Computed values

[DFT (r2SCAN)] RbTlSeO3 in P-3: net magnetization = 0.00 μB per atom
[r²SCAN+U] K3CoO4 in I-42m: net magnetization = 0.00 μB per atom
[DFT (r2SCAN)] Co3Al2Si2 in Cmmm: net magnetization = 0.07 μB per atom
[DFT-LDA] Y6CoBi2 in P-62m: net magnetization = 0.00 μB per atom